{"compound": "cubic Be3HgS4", "space_group": "P-43m", "system": "at the lattice parameters of Be3HgSe4", "method": "r²SCAN", "bulk elastic modulus [GPa]": 42}
{"compound": "cubic TaZn7", "space_group": "Fm-3m", "method": "PET-OMAD-S (machine-learned potential)", "bulk elastic modulus [GPa]": 111}
{"compound": "cubic AgPd2Zn", "space_group": "Fm-3m", "system": "initially I4/mmm", "method": "PET-MAD-S 1.6 (machine-learned potential)", "bulk elastic modulus [GPa]": 130}
{"compound": "Nb6MnIn", "space_group": "Pm-3", "method": "r²SCAN", "bulk elastic modulus [GPa]": 183}
{"compound": "Sc2BiSbTe6", "space_group": "Cm", "method": "PET-OMat-S+D3(BJ) (machine-learned potential)", "bulk elastic modulus [GPa]": 41}
{"compound": "Ca2Zr2N5", "space_group": "P4/mmm", "method": "SG4", "bulk elastic modulus [GPa]": 121}
{"compound": "orthorhombic Rb4ZrTiAs4", "space_group": "I222", "method": "HSE", "bulk elastic modulus [GPa]": 21}
{"compound": "tetragonal ZrFeC2", "space_group": "P4/nmm", "method": "r²SCAN", "bulk elastic modulus [GPa]": 266}